Q: What does DFT-r2SCAN give for Cu3Au-type Ni₃Pt(111) (Ni₃Pt-terminated, with Ni₃Pt beneath)?
A: The scalar surface stress ½ Tr f (positive if tensile) is 2.2 N/m.